| crystal | case | functional | remark | result |
|---|---|---|---|---|
| SiH3SiH2SiH2* → SiH2SiH2* + SiH3* on the Si-terminated TiSi(210) surface (b < c < a) | - | harmonic transition-state theory on r²SCAN+rVV10//rev-vdW-DF2 | the same calculation in rev-vdW-DF2 missed its lab check on barriers; an adsorbate has partly split | log10 of the forward rate constant in s⁻¹ (200 °C) 6.4; log10 of the forward rate constant in s⁻¹ (300 °C) 7.5; log10 of the forward rate constant in s⁻¹ (400 °C) 8.4 |
| reaction Ru(PhEt)(chd)* → Ru(cyclo[C(CHCH3)CHCHCHCHCH])(chd)* + H* on Ru(0001) precovered with 3.8 NH per nm² | 1.59 nm² cell, PhEt: ethylbenzene, chd: 1,3-cyclohexadiene | harmonic transition-state theory on rev-vdW-DF2 | this method missed its lab check on clean surfaces' barriers; may be too fast, as any rise to the separated fragments isn't counted | log10 of the forward rate constant in s⁻¹ (200 °C) 9.6; log10 of the forward rate constant in s⁻¹ (300 °C) 10.2; log10 of the forward rate constant in s⁻¹ (400 °C) 10.6 |
| RhH(PF3)2* → Rh(PF3)2* + H* on Rh(111) | - | harmonic transition-state theory on optB88-vdW//rev-vdW-DF2 | the same calculation in rev-vdW-DF2 missed its lab check on barriers; a bond is so stretched that an adsorbate may be little more than its pieces; a ligand is bound by another atom than usual | log10 of the forward rate constant in s⁻¹ (200 °C) 11.7; log10 of the forward rate constant in s⁻¹ (300 °C) 11.9; log10 of the forward rate constant in s⁻¹ (400 °C) 12.1 |
| CH2C(CH2)OH* → CH2C(CH2)O* + H* on Cu(111) | - | harmonic transition-state theory on rev-vdW-DF2 | this method missed its lab check on barriers | log10 of the forward rate constant in s⁻¹ (200 °C) 5.2; log10 of the forward rate constant in s⁻¹ (300 °C) 6.5; log10 of the forward rate constant in s⁻¹ (400 °C) 7.4; log10 of the backward rate constant in s⁻¹ (300 °C, per site at unit coverages) 6.5 |
| cleavage of adsorbed NH3 into adsorbed NH2 and one H adatom on the Si-terminated (021) face of TiSi2 in the C49 structure (lattice constants ordered a < c < b) | - | harmonic transition-state theory on RPBE//rev-vdW-DF2 | - | log10 of the forward rate constant in s⁻¹ (200 °C) 6.6; log10 of the forward rate constant in s⁻¹ (300 °C) 7.6; log10 of the forward rate constant in s⁻¹ (400 °C) 8.4; log10 of the backward rate constant in s⁻¹ (300 °C, per site at unit coverages) -0.8; log10 of the reaction probability per collision from the gas (300 °C) -6.7 |
| reaction MoBr* + H* → Mo* + HBr* on Mo(110) | - | harmonic transition-state theory on rev-vdW-DF2 | this method missed its lab check on barriers; only an estimate, as no saddle converged | log10 of the forward rate constant in s⁻¹ (200 °C, per site at unit coverages) -10.2; log10 of the forward rate constant in s⁻¹ (300 °C, per site at unit coverages) -5.9; log10 of the forward rate constant in s⁻¹ (400 °C, per site at unit coverages) -2.9 |
| C2H4(ads) → CH2CH(ads) + H(ads) on Ni-terminated δ-Ni2Si(100) (axes b < a < c) | - | harmonic transition-state theory on rev-vdW-DF2 | this method missed its lab check on barriers | log10 of the forward rate constant in s⁻¹ (200 °C) 3.8; log10 of the forward rate constant in s⁻¹ (300 °C) 5.3; log10 of the forward rate constant in s⁻¹ (400 °C) 6.4; log10 of the backward rate constant in s⁻¹ (300 °C, per site at unit coverages) 9.4; log10 of the reaction probability per collision from the gas (300 °C) -0.1 |
| Al(N(CH3)2)2* dissociation to Al(N(CH3)2)* + N(CH3)2* on the mixed Al/Ni termination of NiAl(110) | - | harmonic transition-state theory on r²SCAN+rVV10//rev-vdW-DF2 | the same calculation in rev-vdW-DF2 missed its lab check on barriers | log10 of the forward rate constant in s⁻¹ (200 °C) 2.4; log10 of the forward rate constant in s⁻¹ (300 °C) 4.4; log10 of the forward rate constant in s⁻¹ (400 °C) 5.8; log10 of the backward rate constant in s⁻¹ (300 °C, per site at unit coverages) 10.2 |